TiPtNi₃Al₅ in P1, triclinic, neutral vacancy on the Ni sublattice (V_Ni) (next to 8 Al and 4 Ni), 30-atom supercell, referenced to the pure elements
functional: PET-OMat-S (machine-learned potential)
energy of formation: 1.22 eV

YCu₃Ga₂ in Cmmm, orthorhombic, neutral vacancy on the Ga sublattice (V_Ga), 36-atom supercell, referenced to the pure elements
functional: PBEsol
energy of formation: 1.88 eV

Ga9NAs8 in P31m, neutral Ga vacancy (site 4 of 4), 36-atom cell, from the pure elements
functional: MS-PBEl
remark: doubtful: it includes the strain energy of another functional's geometry
energy of formation: 2.78 eV

TiPtCuAl in F-43m, neutral Ti-on-Pt antisite, 32-atom cell, from the pure elements
functional: HSE06
remark: doubtful: it includes the strain energy of another functional's geometry
energy of formation: 4.32 eV

Fe₃GeTe₂ in P6₃/mmc, hexagonal, neutral vacancy on the Fe sublattice (V_Fe) (11-fold site), 36-atom supercell, referenced to the pure elements
functional: r²SCAN+D3(BJ)
remark: doubtful: it includes the strain energy of another functional's geometry
energy of formation: 0.47 eV

BaOsCoO₆ in P312, trigonal, neutral interstitial Ba (Baᵢ), 27-atom supercell, referenced to the pure elements
functional: r²SCAN+rVV10
energy of formation: -2.57 eV

ScHfCu in I4mm, neutral Hf-on-Sc antisite, 27-atom cell, from the pure elements
functional: PBEsol
energy of formation: -0.20 eV

TiIrO₄ in Pmn2₁, orthorhombic, neutral Ti-on-Ir antisite (Ti_Ir), 48-atom supercell, referenced to the pure elements
functional: r²SCAN+SOC
energy of formation: -7.00 eV

FrCoF₃ in P6₃/mmc, hexagonal, neutral vacancy on the Fr sublattice (V_Fr), 30-atom supercell, referenced to the pure elements
functional: PBEsol
energy of formation: 2.96 eV

Sc₉ZrAl₂ in P4/mmm, tetragonal, neutral Al-on-Sc antisite (Al_Sc) (site 1 of 4), 24-atom supercell, referenced to the pure elements
functional: SCAN+rVV10
remark: doubtful: it includes the strain energy of another functional's geometry
energy of formation: -0.70 eV

ZrIrAs in P31m, trigonal, neutral vacancy on the As sublattice (V_As) (next to 6 Ir and 3 Zr), 27-atom supercell, referenced to the pure elements
functional: HSE06
remark: doubtful: it includes the strain energy of another functional's geometry
energy of formation: 0.01 eV

InGa₄P₅ in R3m, rhombohedral, neutral vacancy on the Ga sublattice (V_Ga) (site 2 of 4), 30-atom supercell, referenced to the pure elements
functional: PBEsol
energy of formation: 4.38 eV

Bi2OS2 in Cmc21, neutral S vacancy (3-fold site), 30-atom cell, from the pure elements
functional: r²SCAN+SOC
remark: doubtful: it includes the strain energy of another functional's geometry
energy of formation: 1.53 eV

Sr₃MnN₃ in Cmcm, orthorhombic, neutral vacancy on the Sr sublattice (V_Sr) (site 2 of 2), 28-atom supercell, referenced to the pure elements
functional: HSE06
remark: doubtful: it includes the strain energy of another functional's geometry
energy of formation: 3.13 eV

LaPt₂Ag₃ in P6/mmm, hexagonal, neutral Ag-on-Pt antisite (Ag_Pt), 36-atom supercell, referenced to the pure elements
functional: PBEsol
energy of formation: 0.48 eV

YSc₃In₂N₆ in Amm2, orthorhombic, neutral vacancy on the N sublattice (V_N) (next to 2 In, 3 Sc and 1 Y), 24-atom supercell, referenced to the pure elements
functional: PBEsol
energy of formation: 2.32 eV

Ba₃MgY₃Se₈ in R-3m, rhombohedral, neutral interstitial Se (Seᵢ), 30-atom supercell, referenced to the pure elements
functional: PBEsol
energy of formation: 0.35 eV

YCu2As2 in P-3m1, neutral As vacancy, 30-atom cell, from the pure elements
functional: HSE06
remark: doubtful: it includes the strain energy of another functional's geometry
energy of formation: 1.55 eV

Sr₂Pd₃InSn₄ in P-4m2, tetragonal, neutral vacancy on the Sn sublattice (V_Sn) (site 1 of 3), 30-atom supercell, referenced to the pure elements
functional: PBEsol
energy of formation: 1.99 eV

Zr₃PdNi₃As₄ in Pm, monoclinic, neutral vacancy on the As sublattice (V_As) (next to 2 Ni, 2 Pd and 3 Zr), 33-atom supercell, referenced to the pure elements
functional: r²SCAN+rVV10
remark: doubtful: it includes the strain energy of another functional's geometry
energy of formation: 3.33 eV

GaAl4B3P8 in Cm, neutral P vacancy (site 5 of 6), 32-atom cell, from the pure elements
functional: r²SCAN+rVV10
energy of formation: 2.44 eV

RhAg₂In in P4/mmm, tetragonal, neutral vacancy on the Ag sublattice (V_Ag), 32-atom supercell, referenced to the pure elements
functional: mBEEF
remark: doubtful: it includes the strain energy of another functional's geometry
energy of formation: 0.65 eV

Sn₂Si₅C₆Ge in P1, triclinic, neutral Ge-on-Si antisite (Ge_Si) (site 3 of 5), 28-atom supercell, referenced to the pure elements
functional: PBEsol
energy of formation: 0.82 eV

NbW3S3Se5 in Pm, neutral S vacancy (site 2 of 3), 24-atom cell, from the pure elements
functional: optB88-vdW
remark: doubtful: it includes the strain energy of another functional's geometry
energy of formation: 3.70 eV